Simulation summary

1. gallium nitride, cadmium atom occupying a gallium lattice site paired with a zinc atom occupying a gallium lattice site (CdGa–ZnGa), charge -1, spin 1/2, about C1 symmetry, nucleus: Zn with 4 N at 2.00 to 2.02 Å, part of the defect, 2.01 Å from the atom with the most spin: DFT-HSE06 (remark: the isotropic part lacks core polarization) isotropic hyperfine coupling constant of ⁶⁷Zn -31.4 MHz, b(⁶⁷Zn) (hyperfine convention A∥ = a + 2b) -4.27 MHz
2. As on In's site near the interface of HfO2 on In-terminated InAs(001), 3.5 Å into the InAs from interface 2, the lower cation-terminated (001) face of InAs against HfO2, at a site bonded to 4 As: TASK (remark: one site in one model; shallow levels aren't counted) charge state with minimum formation energy at the InAs VBM 2 e, lowest-energy charge state with the Fermi level at the InAs CBM 0.00 e